Calculated properties

Task: estimate the r²SCAN molecular dynamics result for the recoil ejection of SiF3 from the surface of Si(100)-(2×1), with one H on each dimer atom, then modified (added HF: 2.5 per nm²) (kick along the outward normal to the group SiF3 as a whole, which has 1 Si-Si bond to the surface and whose Si lies 0.93 Å below the highest atom, 1.18 nm² cell at 0 K, one trajectory after a recoil of 4.07 eV).
Answer: kinetic energy of SiF3 along the surface normal at t = 17.8 fs 3.47 eV, kinetic energy of SiF3 along the surface normal at t = 37.3 fs 2.51 eV, kinetic energy of SiF3 along the surface normal at t = 59.8 fs 1.59 eV, kinetic energy of SiF3 along the surface normal at t = 91.3 fs 0.74 eV and kinetic energy of SiF3 along the surface normal at t = 140.8 fs 0.30 eV